Computed values

* 8-formula-unit perovskite BaZrO3 cell containing 2 Y in place of Ba and 1 vacant Ba site, most favourable arrangement found, vanishing stress tensor, Pmm2, pseudocubic setting a ≤ b ≤ c, single domain at 0 K, mechanically clamped: GGA-PBEsol (remark: the same calculation in r2SCAN+rVV10 missed its lab check; the cell is polar, so this may be a frozen ferroelectric's response) mean static dielectric constant ε0 32.4, zero-frequency relative permittivity along a 30.8, b-axis static dielectric constant 31.5, static permittivity εc 34.8
* amorphous indium-zinc oxide (1:2 In:Zn), In atom (bonded to 6 O at 2.12 to 2.30 Å), no defects, quench #6: LAK on r2SCAN geometries (remark: such values missed their lab check, which had only other elements; a learned potential made the glass) ¹¹⁵In C_Q 106 MHz
* Si-Cl cleavage in Si(SiH3)3-Cl by F⁻ (halogen-etched Si cluster model, aqueous), explicit solvation by 2 further H2O, 1 mol dm⁻³ etchant, by an associative mechanism: ωB97M-V/SMD//B3LYP-D4 (remark: this method missed its lab check; no saddle was found, so a constrained structure stands in for it) ΔG‡(TS2) with respect to the separated reactants for Si–Cl bond scission at 25 °C -39.5 kJ/mol
* zinc-blende GaP (F-43m), vacancy of P next to interstitial H, charge 0, C2v symmetry, atom: the defect's H, with 2 Ga as neighbours: r2SCAN meta-GGA (remark: the cell may be too small; may depend on the cell's size and k-points) highest single-atom vibrational wavenumber with all other atoms frozen 817 cm-1, Einstein-oscillator wavenumber ν̃_E for one atom vibrating along its second-stiffest axis in an otherwise rigid lattice 766 cm-1, lowest principal Einstein frequency of the atom with the rest of the lattice held fixed 707 cm-1
* a single Co adatom on Cu(111) with Mn in a quarter of its top layer: r2SCAN+rVV10 (remark: this method missed its lab check on metal adatoms; the added element's arrangement is assumed) adsorption energy referenced to the isolated gas-phase atom (negative if bound) -3.330 eV
* monoclinic ZrO2, Pd incorporated on the Zr sublattice, total magnetic moment 1 μB for q = -1 and 0 μB for q = -2, metastable configuration at q = -1: HSE06 hybrid DFT (remark: the carrier changes its orbital on the way; the host also self-traps holes; such barriers missed their lab check, and real ones can be far lower) hole capture barrier from Marcus theory (initial charge state -2) 0.09 eV
* gaseous CoCp(CO)(thf), name: carbonyl(cyclopentadienyl)(tetrahydrofuran)cobalt: PBE0-D3(BJ)//ωB97X-D3(BJ) (remark: not checked against measurements; a ground state's spin is unsure) vertical ionization potential 6.35 eV, IE_ad 5.86 eV, adiabatic EA (anion relaxes to weakly associated fragments) 0.72 eV
* tetragonal P42/nmc Hf0.5Zr0.5O2 with Mg and Ta substituting 6.25% and 12.5% of the cations, respectively, stress-free, Hf13Zr13Ta4Mg2O64 SQS supercell, one configuration: r2SCAN meta-GGA (remark: the same calculation in r2SCAN+rVV10 missed its lab check; the tetragonal cell is distorted, and is tetragonal only on average) mean static relative permittivity at constant strain 60.8, lowest principal static dielectric constant at constant strain 19.5, intermediate principal static κ at fixed strain 54.3, greatest principal value of the static relative permittivity tensor at zero strain change 108.7
* Sb_Se in free-standing monolayer 1T-ZrSe2: rev-vdW-DF2 (remark: such values missed their lab check) transition level ε(+1/0) measured from the VBM 0.15 eV, transition level ε(+1/0) measured down from the CBM 0.31 eV, (+1/0) charge transition level relative to the vacuum level -5.61 eV, transition level ε(0/−1) measured from the VBM 0.30 eV, transition level ε(0/−1) measured down from the CBM 0.15 eV, (0/-1) charge transition level relative to the vacuum level -5.46 eV
* R3m phase of InGaZnO4 with tungsten impurities occupying 4% of the zinc lattice sites (4.9×10²⁰ per cm³), Ga and Zn in separate layers, periodic neutral dopants, undoped r2SCAN lattice, site symmetry 3m, no SOC: TASK on r2SCAN geometries (remark: the same calculation in HSE06 missed its lab check) free-carrier optical mass for light polarised along c (rigid-band host, equal electron concentration) 0.444 m_0, optical effective mass perpendicular to the c axis (undoped host, rigid bands, same electron concentration) 0.415 m_0
* reaction Ti(CH3)2Cp2* → Ti(CH3)Cp2* + CH3* on Si-terminated C54-TiSi2(111) precovered with 17.6 Ti per nm², slab cell with a surface area of 1.82 nm²: r2SCAN+rVV10//rev-vdW-DF2 (remark: the same calculation in rev-vdW-DF2 missed its lab check on clean surfaces' barriers; the program warned about an electronic state; a lower path, on which other bonds change too, may exist; only an estimate, as no saddle converged) Ea,app (from the gas-phase reactant) -2.60 eV
* Fe on Ga's site with added H near the interface of Al2O3 on GaN(0001), depth 3.4 Å in the GaN, Ga-polar (0001) face against Al2O3, interface 1: TASK (remark: one site in one model; the passivant doesn't stay bonded at the defect; its depth differs with its charge; not checked against measurements) Et − Ev (+1/0), GaN 1.56 eV
* additional S atom in a-Ti35Si22N43, in one cell, at the most stable site, with nearby atoms Ti 2.44, Ti 2.48, Ti 2.51, Ti 2.56, N 2.72, Ti 2.77 Å away: r2SCAN meta-GGA (remark: a most stable site has a host atom moved to another place, and a lower one may have been missed; a learned potential made the glass) net Bader charge of the sulfur atom -1.22 e, approximate partial molar volume of sulfur (per atom) 14.8 Å^3, shift in the cell's net magnetic moment on S addition 2.52 Bohr magnetons, Δr_max over all host atoms (found for Ti) 2.07 Å
* orthorhombic (Pca2_1) ZrO2(001) ferroelectric capacitor with Mo(110) electrodes at zero bias, 8 cation planes thick, bcc Mo strained to fit the film, abrupt single-domain model, polarization counted from cubic fluorite, with 1/2 O added and 1/2 H added for each outermost cation at its top interface, polarized toward the top interface: PBEsol with a finer k-mesh on r2SCAN+rVV10 geometries (remark: the same calculation in HSE06 missed its lab check) electron Schottky barrier height with polarization pointing away from the interface 1.19 eV, electron barrier height for polarization directed toward the interface 1.12 eV, p-type Schottky barrier with polarisation pointing away from the interface 2.66 eV, depth of the valence-band maximum below the electrode Fermi level (P toward the interface) 2.73 eV
* the reaction Si3H8* → SiH3SiHSiH3* + H* on Si-terminated PtSi(011) (axes b < a < c) precovered with 6.3 Cl per nm², 1.58 nm² cell: rev-vdW-DF2 (remark: this method missed its lab check on clean surfaces' barriers; the surface itself rearranges; it binds differently on the clean surface) ΔETS relative to the clean surface (gas-phase reference for both) 0.72 eV
* amorphous HfO2 with 6.7 F atoms/nm², Si atom (bonded to 4 F, and to O of the surface) of intact adsorbed SiF4, θ = 0.84 nm⁻²: HSE06 ΔSCF on r2SCAN+rVV10 geometries (remark: not checked against measurements; one small patch, and a learned potential made the glass; the surface is metastable, as it has a lower form; a bond of the surface opens) Si 2p3/2 XPS peak shift in binding energy, referenced to Si with 4 bonded F neighbours in SiF4 vapour -2.43 eV
* α-quartz SiO2, defect pair of B incorporated on the Si sublattice and Ga incorporated on the Si sublattice, most stable configuration of each charge state: r2SCAN meta-GGA (remark: the pair may not be bound; not checked against measurements) lowest eigenvalue of the elastic dipole tensor in charge state -2, with the Fermi level at the VBM (positive for lattice expansion) -3.8 eV, intermediate principal value of the elastic dipole tensor (positive = expansive) for charge state -2, Fermi level at the VBM -2.5 eV, maximum eigenvalue of the elastic dipole tensor Pij for q = -2 and EF = E_VBM (positive = expansive) 2.3 eV
* amorphous gallium-zinc oxide (1:2 Ga:Zn), Zn atom (bonded to 4 O; 3.93 Å from the defect) at an O vacancy holding one H (charge +1; as H on metal; the missing O was bonded to 1 Ga and 2 Zn; nearest metals Ga at 1.7 Å, Zn at 1.9 Å, Zn at 3.3 Å, Zn at 3.3 Å and Ga at 3.3 Å): HSE06 on r2SCAN geometries (remark: such values missed their lab check; a learned potential made the glass) nuclear quadrupole coupling constant C_Q of ⁶⁷Zn 20.0 MHz
* ZnO(10-10) (wurtzite, clean surface), surface Zn atom (bonded to 2 O, and to 2 F of the adsorbate; level with the adsorbate-free surface's top heavy atom) beside the adsorbed product of the step WF5* → WF4* + F* (earlier: WF6 dissociates at its bond to F), θ = 0.75 nm⁻²: HSE06 ΔSCF on r2SCAN+rVV10 geometries (remark: its lab check passed, but had no case like this; its calibration, in a metal, may not carry over; the product may have lower forms) Zn 2p3/2 BE (vs. E_vac of the adsorbate-free surface, one-point calibration to experiment) 1027.11 eV
* Ti at the Σ19 (331)[1-10] symmetric tilt grain boundary in fcc Al, one solute atom per 0.87 nm²: RPBE (remark: the same calculation in r2SCAN missed its lab check; may depend on the cell's size) solute binding energy at the most stable site relative to a substitutional site in bulk Al, negative if bound -0.05 eV
* HfZrO4 (Pc), defect pair of Y incorporated on the Hf sublattice and a H interstitial defect, polar orthorhombic phase, Hf and Zr in alternate (001) planes, charge +1, spin 1/2, about C1 symmetry, nucleus: H with 1 O at 0.97 Å, 1 Hf at 2.42 Å, 1 Zr at 2.42 Å and 1 Y at 2.74 Å, part of the defect, 2.97 Å from the atom with the most spin: DD-PBE0 on HSE06 geometries isotropic ¹H HFCC a_iso -0.04 MHz, ¹H anisotropic hyperfine constant b (A∥ = a + 2b) 2.41 MHz, Voronoi atomic spin population ρ -0.002 electrons
* surface step H2* → 2 H* over mixed Al/Co-terminated CoAl(110) carrying 3.3 N(CH3)2 per nm², slab cell with a surface area of 0.91 nm²: r2SCAN+rVV10//rev-vdW-DF2 (remark: the same calculation in rev-vdW-DF2 missed its lab check on clean surfaces' barriers; the saddle is mainly another motion than the bond's breaking; the slab's lower magnetic state isn't used; the clean surface's value is doubtful) ΔETS relative to the clean surface (gas-phase reference for both) 0.00 eV
* Si(111)(2×2) + 11.7 I/nm², adsorbed on the bare adatom–rest-atom surface, removal of one surface atom as SiI3(g), 1.53 nm² slab cell: RPBE//r2SCAN+rVV10 (remark: not checked against measurements; a rebuilt layer, which a real surface needn't reach; an upper bound) energy cost of removal at the easiest site found, with any ligands abstracted from the surface -0.16 eV
* SiO2/Si0.5Ge0.5(001) strained to Si, Si dangling bond (backed by two Si and one Ge, a centre of the Pb family) near the interface, 0.9 Å into the Si0.5Ge0.5 from interface 1, total charge 0, reaction: Si• + NH3 → Si-NH2 + H: HSE06 hybrid DFT (remark: one path at one site in one model; the bonds that change differ from those named; the released atom ends up bonded, not free; may include a change elsewhere in the stack; not checked against measurements) energy of the transition state with respect to the neutral dangling bond plus free NH3 0.82 eV
* amorphous Si36O75H6 cell representing SiO2 with one OH per six silicon atoms, reaction Si-OH + CH3OH → Si-OCH3 + H2O of one molecule with one Si-OH bond, one representative site: d(Si–O) = 1.61 Å, ∠Si–O–H = 123°, attacked Si neighbors 4 O, leaving O neighbors 1 H + 1 Si: PBE0-D3(BJ) on r2SCAN+rVV10 geometries (remark: the same calculation in r2SCAN+rVV10 missed its lab check on reaction energies; the glass is a bond-switching model) net reaction energy (zero at infinitely separated molecule and glass, byproduct evolved as free gas, exothermic negative) 0.03 eV
* reaction of Hf(CH3O)3F with CH3OH to form Hf(CH3O)4 and HF in the gas phase: PW6B95-D3(BJ)//ωB97X-D3(BJ) (remark: the same calculation in ωB97M-V missed its lab check on transition metals' reaction enthalpies) enthalpy change of the reaction at 298 K 47.4 kJ/mol
* corundum-type Ga2O3, Fe incorporated on the Ga sublattice, charge state +2, 3 unpaired electrons, free-carrier scattering neglected, defect concentration 1 × 10²⁰ cm⁻³, directionally averaged: PBEsol (partly with r2SCAN force constants) + T-matrix and Boltzmann transport (remark: the same calculation in r2SCAN missed its lab check on dopants that give free carriers; the defect's scattering is probably a little low; leaves out scattering by the defect's spin or reorientation) phonon thermal conductivity degradation (T = 300 K) 9.5 %, Δ(1/κ) at room temperature 6.9 m K/kW
* 4H-SiC (P63mc) doped with zinc to 1.3×10²¹ cm⁻³ (2.78% of the carbon sites), ordered array of neutral impurities on hexagonal (h) sites, 4 nearest-neighbor Si, pure host's r2SCAN lattice, local symmetry 3m, spin-orbit coupling neglected: TASK on r2SCAN geometries (remark: not checked against measurements; another form is close in energy, and other methods may prefer it) doping-induced valence band edge shift (aligned at the host cores) -0.155 eV, unfolded weight at the valence band edge Ev 81 %, Zn-projected weight of the valence-band edge 0.7 %, valence-band-edge spin splitting ΔEv (minority − majority) 0.003 eV, EC(doped) − EC(undoped) with the host cores aligned 0.060 eV, Bloch spectral weight of the CB edge 92 %
* a shorted capacitor of wurtzite AlN (0001) between Pt(111) electrodes, 8 cation planes thick, fcc Pt strained to fit the film, abrupt single-domain model, with 1/3 N removed for each outermost cation at its top interface, polarized away from the top interface, planes counted from the interface that the polarization points away from: r2SCAN+rVV10 (remark: not checked against measurements; an electrode reconstructed) out-of-plane polar cation–anion displacement δz in cation plane 2 0.59 Å, out-of-plane polar cation–anion displacement δz in cation plane 3 0.60 Å, out-of-plane polar cation–anion displacement δz in cation plane 4 0.60 Å, out-of-plane polar cation–anion displacement δz in cation plane 5 0.60 Å, out-of-plane polar cation–anion displacement δz in cation plane 6 0.60 Å, out-of-plane polar cation–anion displacement δz in cation plane 7 0.60 Å
* a-InGaZnO (In:Ga:Zn = 1:3:2), In atom (bonded to 6 O; 3.35 Å from the defect) at an O vacancy holding two H (charge 0; as two H on metals; the missing O was bonded to 2 Ga and 2 Zn; nearest metals Zn at 1.9 Å, Ga at 2.0 Å, Ga at 2.1 Å, Zn at 2.4 Å and Zn at 3.4 Å): LAK on r2SCAN geometries (remark: such values missed their lab check, which had only other elements; a learned potential made the glass) ¹¹⁵In C_Q 221 MHz
* amorphous In-Zn oxide (In:Zn = 2:1), O atom (bonded to 1 In and 3 Zn at 1.96 to 2.12 Å) (the lower in coupling of 2 such), defect-free, quenched sample 7: r2SCAN with semicore states (remark: such values missed their lab check; a learned potential made the glass) C_Q(¹⁷O) -3.15 MHz
* ScAl (Pm-3m), Nb dissolved, chemical-potential range limited by precipitation of the pure elements or by vacancies forming spontaneously, without other compounds as competing phases: optB86b-vdW on r2SCAN geometries (remark: the same calculation in r2SCAN missed its lab check; this route is in doubt) Sc-rich equilibrium activation enthalpy of diffusion via V_Sc, with its most stable site as the zero of energy 4.40 eV, Sc-rich equilibrium activation enthalpy of diffusion via V_Al, with its most stable site as the zero of energy 3.28 eV, Al-rich equilibrium activation enthalpy of diffusion via V_Sc, with its most stable site as the zero of energy 1.70 eV, Al-rich equilibrium activation enthalpy of diffusion via V_Al, with its most stable site as the zero of energy 4.39 eV